DFT results

With HSE06, we obtain for the (010) surface of Ba8In8O19 in Cm (ending in 3 Ba over 4 O, from the bulk band edges) a VBM depth below vacuum of 2.93 eV.